## monoclinic Cu2AlSe3 [Cc, no. 9]
r2SCAN results
magnetic moment: 0.00 μB per atom

## SmAgSi [P-62m]
r2SCAN results
shear modulus: 52 GPa
Young's modulus: 131 GPa

## rhombohedral As4Se3 (tetraarsenic triselenide) [R-3m, no. 166]
r²SCAN+rVV10 results
formation energy: -0.06 eV per atom

## orthorhombic ZnAlAsS [Pmn21, no. 31]
r²SCAN+rVV10 results
theoretical band gap: 1.90 eV

## hexagonal Rb3TlAu6Se5 [P-62c, no. 190]
r²SCAN+rVV10 results
density: 7.72 g/cm³
energy above competing phases: 38 meV/atom
cohesive energy: 3.29 eV/atom

## Zr6C2N [P42/mnm]
HSE06 results
theoretical band gap: 0.00 eV

## ZnAlON [Pmc21]
r2SCAN results
magnetic moment: 0.00 μB per atom

## orthorhombic Ca2Ga2O5 [Ima2, no. 46]
r²SCAN+rVV10 results
remark: or more
hole mass in the heaviest direction: 50 mₑ

## YScO2 [R-3m]
r²SCAN+rVV10 results
formation energy: -3.20 eV per atom

## (001) tetragonal Cs2NiO2 surface [I4/mmm, no. 139]
r²SCAN+U+rVV10 results
ionization energy: 3.54 eV

## hexagonal CoAl6Sn2 [P-62m, no. 189]
PBEsol results
shear modulus: 27 GPa
Young's modulus: 74 GPa

## tetragonal V4MoMn [P4/mmm, no. 123]
r²SCAN+rVV10 results
density: 7.42 g/cm³
energy above competing phases: 25 meV/atom
cohesive energy: 4.97 eV/atom
states at Fermi level: 0.87 per eV per atom

## orthorhombic Cs2Mg3SnP4 [Ibam, no. 72]
r²SCAN+rVV10 results
volume: 27.7 Å³ per atom

## Ba8MgNi7F32 [P1]
r²SCAN+U results
remark: the magnetic order is undecided
magnetic moment: 0.04 μB per atom

## monoclinic Mg2Ni3O8 [C2/m, no. 12], element: Ni
PBEsol+U+V results
mean U by linear response: 9.90 eV
mean V to the ligands by linear response: 1.35 eV
d share of the valence-band top by PBEsol+U+V: 4 %

## (101) orthorhombic Ho6TlGa2 surface [Immm, no. 71]
r2SCAN results
work function: 3.80 eV

## In2Te [Fmmm]
r2SCAN results
magnetic moment: 0.00 μB per atom

## orthorhombic CaNi5Si3 [Pnma, no. 62]
r2SCAN results
formation energy: -0.59 eV per atom

## orthorhombic K2Pt3Te4 [Fmmm, no. 69]
r²SCAN+rVV10 results
density: 7.39 g/cm³
energy above competing phases: 53 meV/atom
cohesive energy: 3.99 eV/atom

## monoclinic Cu2ZnGeTe3S [Cm, no. 8]
r²SCAN+rVV10 results
magnetic moment: 0.00 μB per atom

## (010) orthorhombic Mn3Fe13 surface [Amm2, no. 38]
r2SCAN results
surface energy: 2.25 J/m²

## rhombohedral Ti3Ir3Al2 [R3m, no. 160]
r2SCAN results
theoretical least direct gap: 0.54 eV

## triclinic Mn13Fe11O32 [P-1, no. 2]
r²SCAN+U results
largest atomic moment: 3.97 μB
magnetisation: 0.09 T
lead of parallel spins over the best other order: -129 meV per magnetic atom

## (112) orthorhombic Ti4Zn3Ga surface [Pmmm, no. 47]
r2SCAN results
work function: 4.40 eV